First-principles data

[B3LYP-D4/C-PCM] H3O⁺-assisted hydrolysis of Ga(OH)2(H2O)–AsH2 (a cluster mimicking GaAs) at the Ga–As bond in water, 2 additional explicit water molecules, 1 M etchant, hydrolysis (remark: this method missed its lab check; the metal has fewer neighbors than in many solids, so may react far more easily than its film; the metal may hold too few waters; ωB97M-V's barriers on metals are below measured ones): ΔG(lower → upper point) at T = 25 °C using the barrier-determining pair from ωB97M-V = 67.5 kJ/mol